Computed values

formula, symmetry, system, method, remark, result
VP₂O₇, "P2₁, No. 4", "neutral O vacancy defect (Va_O), Wyckoff position 2a at (0.28, 0.86, 0.01), O-rich limit", r²SCAN+U, -, ΔM_tot 2 Bohr magnetons
Ag3Ga2AlSe6, I-4, "neutral Al vacancy, Al-rich", DFT-r2SCAN, -, E_f 4.71 eV
Ti3Rh2In3, P-62m, "(10-10) surface, ending in TiIn over In and, on the other side, ending in In over Rh", DFT-r2SCAN, -, mean specific surface energy 1.52 J/m2; mean surface stress (fxx + fyy)/2 (tension positive) 1.4 N/m
K₄B₁₀O₁₅(OH)₄, "C2/c, No. 15", O self-interstitial (Oᵢ), r²SCAN with HSE06 band edges, -, number of unpaired electrons in the 0 charge state 0.00; number of unpaired electrons in the -1 charge state 1; number of unpaired electrons in the -2 charge state 0.00
ZrPt, "Pm-3m, No. 221", "(110) surface, terminated by ZrPt over ZrPt", DFT-r2SCAN, -, surface energy γ 1.31 J/m2
C8H6Br2CdN4, Cmcm, -, r²SCAN+rVV10, -, energy above hull (E_hull) 310 meV per atom; energy of cohesion 4.75 eV atom⁻¹; mass density 2.64 g cm⁻³
HgRh₂Se₄, "Fd-3m, No. 227", "La substitutional on Hg (La_Hg), at the allowed chemical potentials that minimize its formation energy", r²SCAN with HSE06 band edges, further charges may be stable, energy of defect formation with the Fermi level at the gap centre 1.84 eV
DyPS₄, "I4₁/acd, No. 142", "(101) surface, terminated by 3 S over Dy₂S₂, from the bulk band edges", DFT-HSE06, 4f levels left out, ionization potential (IP) 6.66 eV